Computed values

According to DFT-r2SCAN, Sr2YZn4Si4 [Immm] has a bare intraband plasma frequency ħω_p of 3.49 eV, a lowest unscreened intraband plasma energy over electric-field directions of 1.91 eV, a lowest plasmon frequency of 13.80 eV, a solar absorptance α_s (opaque) of 53 %, a daylight transmission at 10 nm thickness of 28 % and a hyperbolic bandwidth of 0.46 eV. At the DFT-r2SCAN level, the Sc-W-Bi compound Sc₆WBi₂ [P6̄2m] shows a bare intraband plasma frequency ħω_p of 1.11 eV, a lowest unscreened intraband plasma energy over electric-field directions of 0.89 eV, a lowest plasmon frequency of 14.27 eV, a localised surface plasmon Q factor (−ε_1/ε_2) for 633 nm light of 0.12, a solar absorptance α_s (opaque) of 49 % and a daylight transmission at 10 nm thickness of 31 %. At the DFT-r2SCAN level, Ba2IrAu3Sn4 [P-4m2] shows a bare intraband plasma frequency ħω_p of 4.45 eV, a lowest unscreened intraband plasma energy over electric-field directions of 2.70 eV, a lowest plasmon frequency of 11.42 eV, a localised surface plasmon Q factor (−ε_1/ε_2) for 633 nm light of 0.64, a solar absorptance α_s (opaque) of 40 % and a daylight transmission at 10 nm thickness of 39 %. According to DFT-r2SCAN, the calcium copper germanide Ca₃Cu₂Ge₄ [C2/m] has a bare intraband plasma frequency ħω_p of 3.64 eV, a lowest unscreened intraband plasma energy over electric-field directions of 2.25 eV, a lowest plasmon frequency of 13.74 eV, a solar absorptance α_s (opaque) of 55 %, a daylight transmission at 10 nm thickness of 32 % and a hyperbolic bandwidth of 0.00 eV. According to DFT-r2SCAN, the Sc-Hf-Ni compound Sc₂HfNi [Cmcm] has a bare intraband plasma frequency ħω_p of 2.59 eV, a lowest unscreened intraband plasma energy over electric-field directions of 1.97 eV, a lowest plasmon frequency of 7.74 eV, a localised surface plasmon Q factor (−ε_1/ε_2) for 633 nm light of 0.04, a solar absorptance α_s (opaque) of 45 % and a daylight transmission at 10 nm thickness of 26 %. According to DFT-r2SCAN, Y2ZrNbN4 [P2/m] has a bare intraband plasma frequency ħω_p of 5.22 eV, a lowest unscreened intraband plasma energy over electric-field directions of 4.73 eV, a lowest plasmon frequency of 2.52 eV, an optical transparency window width ΔE above the plasmon of 0.00 eV, a localised surface plasmon Q factor (−ε_1/ε_2) for 633 nm light of 1.3 and a solar absorptance α_s (opaque) of 36 %. According to DFT-r2SCAN, the gold indium arsenide AuInAs₂ [P2/m] has a bare intraband plasma frequency ħω_p of 5.71 eV, a lowest unscreened intraband plasma energy over electric-field directions of 3.99 eV, a lowest plasmon frequency of 15.02 eV, a localised surface plasmon Q factor (−ε_1/ε_2) for 633 nm light of 0.29, a solar absorptance α_s (opaque) of 34 % and a daylight transmission at 10 nm thickness of 19 %. According to DFT-r2SCAN, the Ba-Mg-Ag compound Ba₂Mg₁₂Ag₅ [R3̄m] has a bare intraband plasma frequency ħω_p of 3.43 eV, a lowest unscreened intraband plasma energy over electric-field directions of 3.11 eV, a lowest plasmon frequency of 8.92 eV, a localised surface plasmon Q factor (−ε_1/ε_2) for 633 nm light of 0.81, a solar absorptance α_s (opaque) of 26 % and a daylight transmission at 10 nm thickness of 28 %. According to DFT-r2SCAN, the Mo-Mn-Co compound MoMnCo₂ [Fm3̄m] has a bare intraband plasma frequency ħω_p of 3.35 eV, a lowest plasmon frequency of 15.52 eV, a solar absorptance α_s (opaque) of 41 %, a daylight transmission at 10 nm thickness of 10 % and an average interband contribution to Im(ε) in the 800–2500 nm range of 28. At the DFT-r2SCAN level, Mg2Au3Zn4 [C2/m] shows a bare intraband plasma frequency ħω_p of 6.84 eV, a lowest unscreened intraband plasma energy over electric-field directions of 6.12 eV, a lowest plasmon frequency of 11.14 eV, a localised surface plasmon Q factor (−ε_1/ε_2) for 633 nm light of 0.87, a solar absorptance α_s (opaque) of 24 % and a daylight transmission at 10 nm thickness of 17 %. At the DFT-r2SCAN level, the La-Ni-Pd compound La₂Ni₂Pd [P4/mbm] shows a bare intraband plasma frequency ħω_p of 3.50 eV, a lowest unscreened intraband plasma energy over electric-field directions of 3.24 eV, a lowest plasmon frequency of 11.18 eV, a localised surface plasmon Q factor (−ε_1/ε_2) for 633 nm light of 0.07, a solar absorptance α_s (opaque) of 41 % and a daylight transmission at 10 nm thickness of 22 %. At the DFT-r2SCAN level, the Mg-Cu-Au compound Mg₃CuAu₂ [Cmmm] shows a bare intraband plasma frequency ħω_p of 8.12 eV, a lowest unscreened intraband plasma energy over electric-field directions of 7.99 eV, a lowest plasmon frequency of 8.54 eV, a localised surface plasmon Q factor (−ε_1/ε_2) for 633 nm light of 1.9, a solar absorptance α_s (opaque) of 15 % and a daylight transmission at 10 nm thickness of 24 %. At the DFT-r2SCAN level, the Ce-Ni-Ga compound CeNiGa [P6̄2m] shows a bare intraband plasma frequency ħω_p of 2.05 eV, a lowest unscreened intraband plasma energy over electric-field directions of 1.58 eV, a lowest plasmon frequency of 14.37 eV, a solar absorptance α_s (opaque) of 43 %, a daylight transmission at 10 nm thickness of 21 % and a hyperbolic bandwidth of 0.00 eV. At the DFT-r2SCAN level, ZrOsP [Pnma] shows a bare intraband plasma frequency ħω_p of 3.00 eV, a lowest unscreened intraband plasma energy over electric-field directions of 2.69 eV, a lowest plasmon frequency of 21.95 eV, a solar absorptance α_s (opaque) of 50 %, a daylight transmission at 10 nm thickness of 20 % and a hyperbolic bandwidth of 0.00 eV. At the DFT-r2SCAN level, the Y-Co-Al compound YCo₄Al₈ [I4/mmm] shows a bare intraband plasma frequency ħω_p of 3.28 eV, a lowest unscreened intraband plasma energy over electric-field directions of 2.63 eV, a lowest plasmon frequency of 17.49 eV, a solar absorptance α_s (opaque) of 43 %, a daylight transmission at 10 nm thickness of 30 % and a hyperbolic bandwidth of 0.00 eV. At the DFT-r2SCAN level, the hafnium iron phosphide HfFe₂P₂ [P3̄m1] shows a bare intraband plasma frequency ħω_p of 2.74 eV, a lowest plasmon frequency of 8.31 eV, a solar absorptance α_s (opaque) of 48 %, a daylight transmission at 10 nm thickness of 32 % and an average interband contribution to Im(ε) in the 800–2500 nm range of 33. At the DFT-r2SCAN level, the yttrium gallium selenide Y₅GaSe₄ [I4/m] shows a bare intraband plasma frequency ħω_p of 3.77 eV, a lowest unscreened intraband plasma energy over electric-field directions of 3.57 eV, a lowest plasmon frequency of 16.18 eV, a solar absorptance α_s (opaque) of 57 %, a daylight transmission at 10 nm thickness of 50 % and a hyperbolic bandwidth of 0.00 eV. According to r²SCAN+rVV10, La₆As₂P₃Te [C2/m] has a bare intraband plasma frequency ħω_p of 2.78 eV, a lowest unscreened intraband plasma energy over electric-field directions of 2.63 eV, a lowest plasmon frequency of 0.84 eV, an optical transparency window width ΔE above the plasmon of 0.36 eV, a solar absorptance α_s (opaque) of 67 % and a daylight transmission at 10 nm thickness of 48 %. According to DFT-r2SCAN, the scandium nitride Sc₂N [R3̄m] has a bare intraband plasma frequency ħω_p of 2.57 eV, a lowest unscreened intraband plasma energy over electric-field directions of 0.55 eV, a lowest plasmon frequency of 12.89 eV, a solar absorptance α_s (opaque) of 56 %, a daylight transmission at 10 nm thickness of 53 % and a hyperbolic bandwidth of 0.00 eV. According to DFT-r2SCAN, the Ca-Pd compound CaPd₃ [R3̄m] has a bare intraband plasma frequency ħω_p of 3.26 eV, a lowest unscreened intraband plasma energy over electric-field directions of 2.56 eV, a lowest plasmon frequency of 8.82 eV, a localised surface plasmon Q factor (−ε_1/ε_2) for 633 nm light of 0.46, a solar absorptance α_s (opaque) of 38 % and a daylight transmission at 10 nm thickness of 28 %. According to DFT-r2SCAN, Y₈Se₃S₄ [C2/m] has a bare intraband plasma frequency ħω_p of 2.84 eV, a lowest unscreened intraband plasma energy over electric-field directions of 2.53 eV, a lowest plasmon frequency of 17.05 eV, a localised surface plasmon Q factor (−ε_1/ε_2) for 633 nm light of 1.0, a solar absorptance α_s (opaque) of 38 % and a daylight transmission at 10 nm thickness of 53 %. At the DFT-r2SCAN level, MgCu5Zn4 [P4/mmm] shows a bare intraband plasma frequency ħω_p of 8.85 eV, a lowest unscreened intraband plasma energy over electric-field directions of 8.11 eV, a lowest plasmon frequency of 13.20 eV, a localised surface plasmon Q factor (−ε_1/ε_2) for 633 nm light of 6.0, a solar absorptance α_s (opaque) of 19 % and a daylight transmission at 10 nm thickness of 51 %. According to DFT-r2SCAN, the strontium germanide Sr₃Ge₅ [P6̄2m] has a bare intraband plasma frequency ħω_p of 2.64 eV, a lowest unscreened intraband plasma energy over electric-field directions of 2.46 eV, a lowest plasmon frequency of 13.07 eV, a threshold photon energy ħω_ib for interband absorption of 0.39 eV, a solar absorptance α_s (opaque) of 56 % and a daylight transmission at 10 nm thickness of 26 %. At the DFT-r2SCAN level, the barium iridium oxide BaIrO₃ [C2/c] shows a bare intraband plasma frequency ħω_p of 1.08 eV, a lowest unscreened intraband plasma energy over electric-field directions of 0.82 eV, a lowest plasmon frequency of 1.24 eV, an optical transparency window width ΔE above the plasmon of 0.00 eV, a solar absorptance α_s (opaque) of 75 % and a daylight transmission at 10 nm thickness of 68 %. According to DFT-r2SCAN, the strontium palladium antimonide Sr₂Pd₆Sb [C2/m] has a bare intraband plasma frequency ħω_p of 3.73 eV, a lowest unscreened intraband plasma energy over electric-field directions of 3.25 eV, a localised surface plasmon Q factor (−ε_1/ε_2) for 633 nm light of 0.28, a solar absorptance α_s (opaque) of 43 %, a daylight transmission at 10 nm thickness of 36 % and a hyperbolic bandwidth of 0.00 eV. At the DFT-r2SCAN level, BiTi₄N₂S [P6̄m2] shows a bare intraband plasma frequency ħω_p of 4.29 eV, a lowest unscreened intraband plasma energy over electric-field directions of 3.35 eV, a lowest plasmon frequency of 17.85 eV, a localised surface plasmon Q factor (−ε_1/ε_2) for 633 nm light of 0.13, a solar absorptance α_s (opaque) of 41 % and a daylight transmission at 10 nm thickness of 27 %. At the DFT-r2SCAN level, Ba3Zn4Ga4 [Immm] shows a bare intraband plasma frequency ħω_p of 3.52 eV, a lowest unscreened intraband plasma energy over electric-field directions of 3.11 eV, a lowest plasmon frequency of 10.61 eV, a localised surface plasmon Q factor (−ε_1/ε_2) for 633 nm light of 0.22, a solar absorptance α_s (opaque) of 43 % and a daylight transmission at 10 nm thickness of 36 %. According to DFT-r2SCAN, CrPt2Cu [P4/mmm] has a bare intraband plasma frequency ħω_p of 5.07 eV, a lowest unscreened intraband plasma energy over electric-field directions of 4.73 eV, a lowest plasmon frequency of 22.16 eV, a localised surface plasmon Q factor (−ε_1/ε_2) for 633 nm light of 0.21, a solar absorptance α_s (opaque) of 35 % and a daylight transmission at 10 nm thickness of 16 %. According to DFT-r2SCAN, the Nb-V-Cr compound NbVCr [Imma] has a bare intraband plasma frequency ħω_p of 4.04 eV, a lowest unscreened intraband plasma energy over electric-field directions of 3.82 eV, a lowest plasmon frequency of 10.24 eV, a solar absorptance α_s (opaque) of 38 %, a daylight transmission at 10 nm thickness of 10 % and a hyperbolic bandwidth of 0.00 eV. At the DFT-r2SCAN level, the Ba-Mg-In compound Ba₂Mg₁₂In₅ [R3̄m] shows a bare intraband plasma frequency ħω_p of 3.43 eV, a lowest unscreened intraband plasma energy over electric-field directions of 3.10 eV, a lowest plasmon frequency of 10.42 eV, a localised surface plasmon Q factor (−ε_1/ε_2) for 633 nm light of 0.86, a solar absorptance α_s (opaque) of 25 % and a daylight transmission at 10 nm thickness of 19 %. According to DFT-r2SCAN, the yttrium cobalt zinc carbide Y₂CoZnC [P4/mmm] has a bare intraband plasma frequency ħω_p of 3.16 eV, a lowest unscreened intraband plasma energy over electric-field directions of 2.95 eV, a lowest plasmon frequency of 14.55 eV, a solar absorptance α_s (opaque) of 48 %, a daylight transmission at 10 nm thickness of 26 % and a hyperbolic bandwidth of 0.00 eV. According to DFT-r2SCAN, the Mo-Ir-Pt compound MoIrPt₂ [Pmm2] has a bare intraband plasma frequency ħω_p of 6.47 eV, a lowest unscreened intraband plasma energy over electric-field directions of 4.87 eV, a localised surface plasmon Q factor (−ε_1/ε_2) for 633 nm light of 0.07, a solar absorptance α_s (opaque) of 30 %, a daylight transmission at 10 nm thickness of 8 % and a hyperbolic bandwidth of 0.00 eV.